Calculated properties

Within GGA-PBEsol, a neutral Na-on-Sn antisite (site 1 of 2) in NaLiSn2Br6 [R3] (30-atom cell) is found to have a mean outward shift of the defect site's first shell of neighbours of 0.003 Å and a largest shift of a host atom of 0.277 Å.
Within r²SCAN, neutral Va_Ba (9-fold site) in Ba2AlTe4 [P21/m, No. 11] (28-atom supercell, referenced to the pure elements) (remark: doubtful) is found to have a defect formation energy of 5.78 eV.
Rh2Pd7 (10-10) [P-31m, No. 162] (slab thickness = 16.3 Å) was studied in optPBE-vdW (remark: doubtful: it includes the strain energy of another functional's geometry), where its surface energy equals 1.93 J/m2.
Y3Ir (0 1 0) [Pnma, No. 62] (slab thickness = 9.2 Å) was studied in r2SCAN+SOC, where its work function equals 2.87 eV.
CuAl2-type Ta2Ni (1 0 0) [I4/mcm, No. 140] (slab thickness = 12.3 Å) was studied in r²SCAN, where its surface energy equals 3.04 J/m2.
Within r²SCAN, RuCo2PtAl4 [R-3m, No. 166] is found to have an energy of formation of -0.73 eV/atom.
The (010) surface of RuAgO4 [P-1] (4.8 Å film) was studied in HSE12s (remark: doubtful: it includes the strain energy of another functional's geometry), where its surface energy equals 0.24 J/m2.
TaW3B4 [Cm] was studied in r²SCAN, where its energy of formation equals -0.49 eV/atom.
Within HSE03, Ti3Sb (1 0 1) [I4/mcm, No. 140] (slab thickness = 9.3 Å) (remark: doubtful: it includes the strain energy of another functional's geometry) is found to have a surface energy of 1.56 J/m2.
Ru5RhPt2 (11-20) [P3m1, No. 156] (slab thickness = 6.8 Å) was studied in DFT-LDA, where its density of states within about 0.2 eV of the Fermi level equals 1.401 states/eV per atom.
Within rMGGAC, AgIBr2 (1 0 0) [C2/m, No. 12] (slab thickness = 3.7 Å) is found to have an ionization energy of 5.89 eV.
Na_Sr (site 3 of 3) in δ-SrSiO3 (sublattice concentration 1/6) was studied in r2SCAN+rVV10, where its net spin moment of the cell equals 1 μB and its largest spin moment on one atom equals 0.197 μB.
The (100) surface of InGa4As2Sb3 [I-4m2] (8.5 Å film) was studied in GGA-PBEsol, where its surface energy equals 0.52 J/m2.
Within HSEsol, BaMgBiH (1 0 1) [P4/nmm, No. 129] (slab thickness = 8.4 Å) is found to have a calculated band gap of 1.51 eV.
Co4PdNi [P-6m2, No. 187] was studied in MVS, where its density of states within about 0.4 eV of the Fermi level equals 0.807 states/eV per atom, its spin polarisation near the Fermi level equals -66.93 % and its largest spin moment on one atom equals 1.917 μB.
In2AlN3 (1 0 0) [I-4m2, No. 119] (slab thickness = 10.1 Å) was studied in r²SCAN, where its electron affinity equals 4.48 eV.